r2SCAN+U predicts that double perovskite Ca2FeMoO6 has a shear modulus of 65 GPa and a Young's modulus of 170 GPa.
r2SCAN+rVV10 predicts that the (100) surface of Na2Zn2Si2O7 in Ama2 has a semilocal electron affinity of 2.00 eV and a semilocal ionisation energy of 6.02 eV.
r2SCAN predicts that Ni5Pt in Cmmm has a density of 11.83 g/cm³, an energy above competing phases of 8 meV/atom, a cohesive energy of 4.88 eV/atom and a states at Fermi level of 1.22 per eV per atom.
r2SCAN gives perovskite CdSnO3 a volume of 12.1 Å³/atom.